According to rev-vdW-DF2, cyclohexa-1,3-diene on Ru(0001) pre-covered with C2H5 at 4.9 per nm² (1.02 nm² cell, chd: 1,3-cyclohexadiene) (remark: the layer has a lower arrangement that the search missed; the search may have missed a lower arrangement of the layer) has an adsorbate net charge from Bader charge analysis of -0.45 e, a ΔΦ (after minus before adsorption) of 0.05 eV and a highest adsorbate normal-mode frequency (harmonic approximation) of 3077 cm-1.